Ta3Mo in P4/mmm (-2.25% biaxial strain in the (001) plane, other dimensions held) was studied in PET-OMAD-S (machine-learned potential), where its lowest optical phonon frequency at Γ (imaginary shown as negative) equals 118.3 cm-1.
cubic LaBiAl₂O₆ in Fm3̄m was studied in GGA-PBEsol, where its lowest optical phonon frequency at Γ (imaginary shown as negative) equals -194.5 cm-1.
Within GGA-PBEsol, TaWSi4 in Cmmm (-2.25% uniaxial strain along [001]) is found to have a lowest optical phonon frequency at Γ (imaginary shown as negative) of 144.5 cm-1.
rhombohedral ordered RuGe₀.₂₅Si₀.₇₅ in R3 (+1.2% (112̄0) biaxial strain) was studied in GGA-PBEsol, where its lowest optical phonon frequency at Γ (imaginary shown as negative) equals 145.9 cm-1.
Within PET-OMat-S (machine-learned potential), rhombohedral BiAs in R3m is found to have a lowest optical phonon frequency at Γ (imaginary shown as negative) of 107.4 cm-1.
Within PET-OMat-S+D3(BJ) (machine-learned potential), trigonal SiSe₂ in P3₁21 (-1% (0001) biaxial strain) is found to have a lowest optical phonon frequency at Γ (imaginary shown as negative) of 32.78 cm-1.
Within PBE+D3(BJ), hexagonal AlBNP in P6̄m2 (remark: doubtful) is found to have a lowest optical phonon frequency at Γ (imaginary shown as negative) of 50.82 cm-1.
Within DFT-LDA, trigonal KTlBr₂ in P3̄m1 is found to have a lowest optical phonon frequency at Γ (imaginary shown as negative) of 47.25 cm-1.